Formula; System; Method; Mean distance from C to 3 Ge neighbours (for the defect's C, 64-site cell, one k-point) [Å]
Ge; C_Ge-In_Ge pair, at the measured lattice, charge -1, C3v symmetry; DFT (PBEsol); 2.053